| Formula | Symmetry | Case | Method | Result |
|---|---|---|---|---|
| Ta2MoS4Se2 | P-6m2 | +3% biaxial strain in the (0001) plane | TM | density of states within about 0.2 eV of the Fermi level 0.609 states/eV per atom |
| NiAgIr3 | Cm | - | rev-vdW-DF2 | density of states within about 0.2 eV of the Fermi level 1.253 states/eV per atom |
| orthorhombic Pt$_{3}$FeNi$_{4}$ | Pmm2 | - | hybrid DFT (HSE06) | density of states within about 0.2 eV of the Fermi level 0.355 states/eV per atom; spin polarisation near the Fermi level -36.32 %; largest spin moment on one atom 3.564 μB |
| orthorhombic V$_{4}$Pd | Fmmm | pressurized to 4 GPa | hybrid DFT (HSE06) | density of states within about 0.2 eV of the Fermi level 0.718 states/eV per atom |
| monoclinic Pd$_{2}$Ni$_{3}$In$_{2}$ | C2/m | - | DFT (r2SCAN) | density of states within about 0.2 eV of the Fermi level 0.668 states/eV per atom |
| SnSi8C | R3m | - | hybrid DFT (HSE06) | density of states within about 0.2 eV of the Fermi level 0.089 states/eV per atom |
| cubic ScIrCoGe | F$\bar{4}$3m | using the ScIrCoSn cell parameters | DFT (PBEsol) | density of states within about 0.2 eV of the Fermi level 0.352 states/eV per atom; mean Fermi velocity 4.430 10⁵ m/s; spin polarisation near the Fermi level 85.57 %; shear modulus (Hill average) 35.22 GPa; Young's modulus (Hill average) 95.51 GPa; elastic constant C11 152.2 GPa |
| monoclinic Zr$_{2}$V$_{2}$B$_{3}$ | C2/m | - | DFT (PBEsol) | density of states within about 0.2 eV of the Fermi level 0.659 states/eV per atom |